DFT results

| formula | symmetry | case | theory | remark | result | observed |
|---|---|---|---|---|---|---|
| MnFePtNi₉ | P4mm, No. 99 | -1.2% biaxial strain parallel to (001) | SevenNet-l3i5 (machine-learned potential) | - | strain energy Es 2.423 meV per atom; average in-plane stress (σxx + σyy)/2 (tensile > 0) -2.906 GPa | - |
| NbCo₆Ni₅ | Cmmm, No. 65 | - | HSE06 | - | density of states N(E) averaged over approximately EF ± 0.4 eV 0.370 states/eV per atom; spin polarisation near the Fermi level -16.35 %; maximum site-projected spin moment 2.264 Bohr magnetons | - |
| AlNb₂Mo | P4/mmm, No. 123 | - | PBEsol | - | density of states N(E) averaged over approximately EF ± 0.2 eV 0.776 states/eV per atom; mean Fermi velocity ⟨vF⟩ 3.320 10⁵ m/s; isotropic shear modulus μ (Hill approximation) 68.87 GPa; VRH-averaged elastic modulus E 183.6 GPa; total-energy difference E − E_Immm -19.10 meV per atom; Poisson's ratio (Voigt–Reuss–Hill average) 0.333 | - |
| W₄Pd₅Pt₃ | C2, No. 5 | - | SOGGA | - | ΔHf -0.24 eV per atom | - |
| HfSn4S4Se6 | P3m1 | +2% biaxial strain in the (0001) plane, other dimensions held | SevenNet-0+D3(BJ) (machine-learned potential) | - | strain energy Es 7.457 meV per atom; average in-plane stress (σxx + σyy)/2 (tensile > 0) 2.389 GPa | - |
| Cu₂Pd₅ | C2/m, No. 12 | - | MACE-MPA-0 (machine-learned potential) | - | lowest zone-center optical phonon frequency (negative if imaginary) 89.42 cm^-1 | - |
| Li4UO5 | I4/m | - | DD-r²SCANH | - | calculated electronic band gap 5.01 eV | - |
| Re₂Co₂Pd₂GaAl | P4̄m2, No. 115 | - | AM05 | - | net spin moment 0.38 μ_B/atom | - |
| Pt₄Au₃Sn | I4/mmm, No. 139 | - | SG4 | - | ΔHf -0.14 eV per atom | - |
| C16H8Br2As2O2 | P21/c | - | rVV10 | doubtful: the cells may differ in a second way, such as a distortion that only some of them made, so their differences needn't come from the stated change | B0 16 GPa | - |
| AuAg₂Te₂ | C2/m, No. 12 | - | LDA | - | density of states N(E) averaged over approximately EF ± 0.2 eV 0.280 states/eV per atom | - |
| CaNiF₆ | R3̄, No. 148 | - | HSE06 | doubtful: two programs disagree under PBEsol | R(589 nm) 6.138 %; RI at 589 nm 1.659 | - |
| ζ′-Au₅Sn | - | +3% biaxial strain parallel to (0001) | WC | doubtful: the k-mesh, or the interpolation on it, may be too coarse | density of states N(E) averaged over approximately EF ± 0.2 eV 0.344 states/eV per atom | - |
| Ca₆In₂O | Fm3̄m, No. 225 | - | r2SCAN | - | density of states N(E) averaged over approximately EF ± 0.2 eV 1.006 states/eV per atom; stiffness matrix element C11 28.23 GPa; stiffness matrix element C12 41.84 GPa; stiffness matrix element C44 35.20 GPa | - |
| BaRh3Cd2 | P6/mmm | - | HSE06 | doubtful: it includes the strain energy of another functional's geometry | ΔHf -0.18 eV per atom | - |
| LaAg₂Ga₂ | I4/mmm, No. 139 | - | PET-OMat-S (machine-learned potential) | - | ΔHf -0.42 eV per atom | - |
| VFe | P4/mmm | - | PBEsol+SOC | - | density of states N(E) averaged over approximately EF ± 0.2 eV 1.066 states/eV per atom; maximum site-projected spin moment 1.726 Bohr magnetons; largest orbital moment magnitude on any atom 0.057 Bohr magnetons | VFe (Pm-3m): ordered moment = 0.9 μB (for Fe, ordered alloy, sublattice average, slight atomic disorder, neutron diffraction) |
| Ga₂O₂ClBr | Pmm2, No. 25 | - | rev-vdW-DF2 | - | conduction-band effective mass 0.29 m_e | - |
| MgLa₂SiO₆ | R3̄, No. 148 | - | LDA | - | conduction-band effective mass 0.85 m_e | - |
| MoNi₂Si₂ | I4/mmm, No. 139 | - | r2SCAN | - | volume per atom 12.3 Å³/atom | - |
| KBiSSe | R3m, No. 160 | R3m site ordering, fraction of unlike pairs = 50% | r²SCANh | - | calculated electronic band gap 2.03 eV | - |
| NbVI₆ | P3̄1m, No. 162 | - | LDA | doubtful: it includes the strain energy of another functional's geometry | ΔHf -0.82 eV per atom | - |
| La₄NiPt₃Sn₂ | Cm, No. 8 | (010) in-plane biaxial strain of +2%, no out-of-plane cell relaxation | PBEsol | - | R(589 nm) 51.96 %; RI at 589 nm 2.947; Im(ñ) at 589 nm 2.994; RI at 193 nm 1.101; Im(ñ) at 193 nm 2.060 | - |
| Ag5Au2 | I4/mmm | -1% biaxial strain in the (100) plane | HISS | - | calculated electronic band gap 0.00 eV | - |